DFT results

1. gaseous BCl(OtBu)⁻, in loosely held pieces, anion of: (tert-butoxo)chloroboron: ωB97M-V//ωB97X-D3(BJ) ground-state multiplicity 1
2. polar orthorhombic (Pca21) ZrO2 with La on 6.25% of the cation sites and compensating vacancies on 1.56% of the O sites, with the dopants filling adjacent cation planes in turn, normal to the polar phase's c axis, stress-free, Zr30La2O63 cell, single domain, axis 1 the long one and 3 along the polarization as counted from fluorite: PBEsol (remark: not checked against measurements) piezoelectric charge constant d33 -3.2 pm/V, piezoelectric charge constant d31 -1.1 pm/V, piezoelectric charge constant d32 -4.9 pm/V, piezoelectric charge constant d15 -2.9 pm/V, piezoelectric charge constant d24 10.6 pm/V, clamped-film piezoelectric coefficient d33,f along c -5.17 pm/V
3. organosilicate glass (SiCOH) with CH2 as a quarter of its bridges (modelled as Si32C16O48H32), reaction Si-O + H2O → Si-OH + H-O of one molecule with one Si-O bond, at one 1.64 Å bond picked as typical, with the attacked Si bonded to 2 O and 2 C, and the leaving O to 2 Si at an angle of 131° to the bond: PBE0-D3(BJ) on r2SCAN+rVV10 geometries (remark: barely checked against measurements; the glass is a bond-switching model; probably about 0.2 eV too low, to judge by coupled cluster on molecules; the highest of 2 saddles) energy of the transition state with respect to the separated reactants (free molecule and glass) 1.47 eV, ETS − E(lowest state of the molecule beside the bond) 2.01 eV
4. amorphous TiO2 at 4.1 OH per nm² with surface O-MoO2Cl* formed via O-H* + MoO2Cl2 → O-MoO2Cl* + HCl, H2 adsorbed, 1.46 nm² surface unit cell, gas-phase pressure of 10 Pa: transition-state theory on optB88-vdW//r2SCAN+rVV10 (remark: not checked against measurements; one patch of a glass that a learned potential made; the precursor's own reaction is doubtful) log10 of the equilibrium fractional coverage of the molecular (non-dissociated) precursor state at 250 °C, ignoring its reactions -7.0